Calculated properties

Q: What does HSE06 give for LiScCuAl intermetallic (F-43m)?
A: The bulk modulus is 81 GPa.

Q: What does PET-OMat-S (machine-learned potential) give for PrAuPb intermetallic (P63mc)?
A: The bulk modulus is 64 GPa.

Task: estimate the PBEsol result for Sc4InAlN6 (scandium indium aluminum nitride) (C2/m).
Answer: bulk modulus 211 GPa

Q: What does PET-OMAD-S (machine-learned potential) give for YGaO3 (R3c)?
A: The bulk modulus is 137 GPa.

Task: estimate the SevenNet-l3i5 (machine-learned potential) result for Ta6MoRh intermetallic (Cmmm).
Answer: bulk modulus 205 GPa

Q: What does PBEsol give for NbMnRu2 intermetallic (P4/mmm)?
A: The bulk modulus is 244 GPa.

Task: estimate the PBEsol result for ordered Ba0.5Ca0.5BiO2I (Amm2).
Answer: bulk modulus 41 GPa

Task: estimate the PET-OMat-S (machine-learned potential) result for Hf2RuPd intermetallic (P4/mmm).
Answer: bulk modulus 165 GPa

Q: What does rVV10 give for TiPtSTe3 (Pm)?
A: The bulk modulus is 36 GPa.

Q: What does BLYP give for MgCaTe2 (magnesium calcium telluride) (P4/mmm)?
A: The bulk modulus is 42 GPa.

Task: estimate the HSE06+D3(BJ) result for Ga2Sb2SeSTe4 (P2/m).
Answer: bulk modulus 43 GPa

Task: estimate the HSE06 result for Sr3In4 (Immm).
Answer: bulk modulus 27 GPa

Task: estimate the PET-MAD-S 1.6+D3(BJ) (machine-learned potential) result for Sr2MgP2 (strontium magnesium phosphide) (Cmc21).
Answer: bulk modulus 47 GPa

Q: What does MACE-MPA-0 (machine-learned potential) give for MgLaNiSi2 (magnesium lanthanum nickel silicide) (I-4m2)?
A: The bulk modulus is 96 GPa.

Q: What does r2SCAN give for Y3Al intermetallic (Pm-3m)?
A: The bulk modulus is 51 GPa.

Task: estimate the PBEsol result for NbSi3C3Sn (Pm).
Answer: bulk modulus 118 GPa

Task: estimate the EAM (force field) result for Ag5Cu intermetallic (P4/mmm).
Answer: bulk modulus 110 GPa

Task: estimate the PBEsol result for RuCo2Ag intermetallic (P3m1).
Answer: bulk modulus 208 GPa

Task: estimate the PBEsol result for ordered Sr0.5Ca0.5PdSi (P4mm).
Answer: bulk modulus 59 GPa

Task: estimate the LDA result for Cs4I3F (Pm-3m).
Answer: bulk modulus 14 GPa

Task: estimate the SevenNet-0+D3(BJ) (machine-learned potential) result for KRbTiF4Cl2 (Cm).
Answer: bulk modulus 20 GPa

Task: estimate the r2SCAN result for AuGeP (P3m1).
Answer: bulk modulus 104 GPa

Task: estimate the PET-MAD-S 1.6 (machine-learned potential) result for ZnIn4As4Se (R3m).
Answer: bulk modulus 55 GPa

Task: estimate the PET-OMat-S (machine-learned potential) result for NbCo4Ga intermetallic (F-43m).
Answer: bulk modulus 198 GPa